First-principles data

According to HSE06, Ta<sub>i</sub> in diamond cubic Si (Fd-3m) (charge 0, spin 1/2, about C3v symmetry, nucleus: Si with 4 Si at 2.32 to 2.40 Å and 1 Ta at 2.52 Å, 2.52 Å from the atom with the most spin) (remark: sensitive to the k-mesh; the isotropic part lacks core polarization) has a ²⁹Si principal hyperfine coupling constant (smallest in magnitude) of 20.4 MHz, a middle principal silicon-29 HFC value by magnitude of 25.4 MHz and a ²⁹Si HF tensor principal value A<sub>ii</sub> (largest in magnitude) of 25.4 MHz.